Mn-Al compound MnAl12 in Im-3, #204, Pd_Al, 1-in-24 replacement; rev-vdW-DF2; near-Fermi-level density of states (DOS, window half-width ≈ 0.4 eV) 0.379 states/eV per atom
NbV2Ga2 in P4/mbm, Ti substituting for V, 1 in 12; r²SCAN (remark: doubtful: it includes the strain energy of another functional's geometry); substitution energy -0.49 eV
MgSc2Br6 in C2/m, sheet, 2 layers; rVV10; cleaving energy 0.29 J m⁻²
Sc5AlN6 in P-3m1, neutral O interstitial, 48-atom cell, from the pure elements; HSE (remark: doubtful: it includes the strain energy of another functional's geometry); ΔEf 0.76 eV
YNiSiN in P4/nmm, #129, (100) surface, 7.2 Å slab; r²SCAN; near-Fermi-level density of states (DOS, window half-width ≈ 0.2 eV) 0.540 states/eV per atom
platinum gold antimonide Pt3AuSb8 in R-3, #148, (0001) surface, 3.8 Å slab; r²SCAN; average nearest-neighbor distance 2.799 Å; distance between the top and bottom atomic planes of the slab 1.874 Å; smallest interatomic separation 2.776 Å
Ca-Y-Li-Pb compound CaYLi2Pb2 in C2/m, #12; HSE12s; calculated Eg 0.00 eV
Co2AsTe2, Sn substituting for As in a sheet, 1 in 7; HSE (remark: doubtful: it includes the strain energy of another functional's geometry); substitution energy 0.98 eV
niobium ruthenium boride Nb2Ru6B in Fm-3m, #225; PET-OMat-S (machine-learned potential); bulk elastic modulus 266 GPa
α-PbBiVO5, v_Bi×, 32-atom supercell; r2SCAN+rVV10; total spin magnetic moment of the cell 1 Bohr magnetons; largest single-site spin moment (m_max) 0.223 Bohr magnetons
Zr3NbAl2C2 in P3m1, (11-20) surface, 4.8 Å film; r²SCAN; average nearest-neighbor distance 2.304 Å; distance between the top and bottom atomic planes of the slab 3.326 Å; smallest interatomic separation 2.061 Å
Pt-Sn compound Pt4Sn in Imma, #74, (001) surface, 22.0 Å slab; GGA-PBEsol; surface energy σ 1.84 J m⁻²
Ga8TeSe3S4 in P1, #1, P_Se (site 2 of 3), 1-in-6 replacement; LDA (remark: doubtful: it includes the strain energy of another functional's geometry); substitution energy 1.45 eV
TaNb2W2Si10 in Fmmm, (001) surface, 11.4 Å film; vdW-DF2 (remark: doubtful: it includes the strain energy of another functional's geometry); surface energy σ 1.91 J m⁻²
Ir6Zn3AlGa2 in Cmmm; GGA-PBEsol; formation energy from the elements -0.41 eV atom⁻¹
scandium indium oxide ScInO3 in R3, #146, V_In× (site 2 of 2), 40-atom supercell; HSE; calculated maximum gap around the Fermi energy 2.330 eV; calculated E_LUMO − E_HOMO 2.068 eV; total spin magnetic moment of the cell 3 Bohr magnetons; largest single-site spin moment (m_max) 0.831 Bohr magnetons
Pt-Sn compound PtSn2 in P2_1/c, #14; GGA-PBEsol; near-Fermi-level density of states (DOS, window half-width ≈ 0.4 eV) 0.407 states/eV per atom
Mg-Zr compound MgZr in P4/nmm, #129, (100) surface, 9.2 Å slab; HSE (remark: doubtful: it includes the strain energy of another functional's geometry); surface energy σ 1.50 J m⁻²
W2MoVSe8 in Pmm2, Sb substituting for W (site 2 of 2), 1 in 4; r²SCAN (remark: doubtful: it includes the strain energy of another functional's geometry); substitution energy 4.38 eV
delafossite copper gallium oxide in R-3m, #166, Ru_Ga, 25% Ru doping; PBEsol+DMFT; maximum dynamically screened moment of a d shell in the paramagnetic state 0.927 Bohr magnetons; largest instantaneous d-shell moment m_inst 1.349 Bohr magnetons
In8P7As in Pmmm, #47, V_In× (site 3 of 4), 32-atom supercell, referenced to the pure elements; OFR2 (remark: doubtful: it includes the strain energy of another functional's geometry); ΔEf 2.18 eV
delafossite CuInO2 in R-3m, Ir substituting for Cu, 1 in 13; AM05 (remark: doubtful: the moment doesn't fit the electron count, so bands are partly filled on this k-mesh); calculated E_LUMO − E_HOMO 0.000 eV
titanium telluride Ti3Te2 in I4/mmm, #139, V_Te×, supercell of 45 atoms, under titanium-rich conditions; LDA (remark: doubtful: it includes the strain energy of another functional's geometry); ΔEf 1.40 eV
In2Al3P2Sb3 in Cm, #8, V_In× (next to 4 P), 30-atom supercell; GGA-PBEsol (remark: doubtful: the moment doesn't fit the electron count, so bands are partly filled on this k-mesh); total spin magnetic moment of the cell 0.556 Bohr magnetons; largest single-site spin moment (m_max) 0.083 Bohr magnetons
Ga2Al2NP3 in P3m1; HSE; calculated maximum gap around the Fermi energy 0.946 eV; calculated E_LUMO − E_HOMO 0.946 eV
HgZn2SSe2 in Cm; PET-MAD-S 1.6 (machine-learned potential) (remark: without LO-TO splitting); maximum zone-center phonon frequency (no LO-TO splitting) 292 1/cm
Mg2ZrO4 in I41/amd, Na substituting for Mg, 1 in 8; r2SCAN+D3(BJ)-ATM (remark: doubtful: it includes the strain energy of another functional's geometry); substitution energy 4.97 eV
platinum digermanide in Fm-3m, #225, (110) surface, 10.6 Å slab; GGA-PBEsol; work function 4.76 eV
yttrium iridium phosphide YIr2P2 in P4/nmm, #129, (100) surface, 8.2 Å slab; r²SCAN; average nearest-neighbor distance 2.451 Å; distance between the top and bottom atomic planes of the slab 6.684 Å; smallest interatomic separation 2.282 Å
Co-Pt-Ni compound Co2Pt2Ni3 in I4/mmm, #139, (101) surface, 7.8 Å slab; GGA-PBEsol; work function 4.85 eV
W3VS4Te4 in P3m1; LDA; near-EF spin polarization -11.47 %; largest single-site spin moment (m_max) 0.619 Bohr magnetons
Au-Cu-Sn-Bi compound AuCu5Sn4Bi2 in P3m1, #156, V_Bi× (next to 6 Cu), 36-atom supercell; r²SCAN; near-Fermi-level density of states (DOS, window half-width ≈ 0.4 eV) 0.369 states/eV per atom